First-principles data

| compound | symmetry | system | functional | remark | result |
|---|---|---|---|---|---|
| Co3Si | Cmcm | (001) surface, 10.9 Å film | PBEsol | - | work function 4.97 eV |
| L12 Co3V | - | Sb_{Co}, substitution level 1/24 | HSE06 | - | density of states within about 0.4 eV of the Fermi energy 0.400 states/eV per atom |
| Rh4Pt5Zn | P4/mmm | (101) surface, 8.1 Å film | BEEF-vdW | doubtful: it includes the strain energy of another functional's geometry | E_surf 1.93 J/m2 |
| SrMgZn2Ge2 | P-3m1 | (11-20) surface, 6.4 Å film | r2SCAN+SOC | - | density of states within about 0.2 eV of the Fermi energy 0.521 states/eV per atom |
| ScRhZn4 | F-43m | - | HSE06 | - | computed widest DOS gap near the Fermi level EF 0.522 eV; computed gap between the highest occupied and lowest unoccupied levels 0.522 eV |
| Zn3Ir3Mg2 | Amm2 | - | BLYP | - | density of states within about 0.4 eV of the Fermi energy 0.522 states/eV per atom |
| Ru5Ni2 | R-3m | (0001) surface, 14.8 Å film | r2SCAN+SOC | - | work function 5.34 eV |
| Sn3Ge3S2Te4 | Cm | - | HSE06 | - | computed gap between the highest occupied and lowest unoccupied levels 0.080 eV |
| SnSr2O4 | Pbam | Sr_{i} (q = 0), 28 atoms per supercell, pure elements as reference | LDA | doubtful: it includes the strain energy of another functional's geometry | energy of formation 2.30 eV |
| Zn2Ni6C | P4/mmm | - | PBEsol | - | density of states within about 0.4 eV of the Fermi energy 0.619 states/eV per atom |
| CuTbSb2 | P4/nmm | (1 0 1) face, 7.8 Å slab | PBEsol | - | density of states within about 0.2 eV of the Fermi energy 2.008 states/eV per atom; degree of spin polarisation around EF -84.51 %; highest spin magnetic moment among all atomic sites 5.793 μB |
| Ag2CaLi2P2 | R-3m | (10-11) face, 3.6 Å slab | HSE12 | - | computed minimum direct band gap 0.741 eV |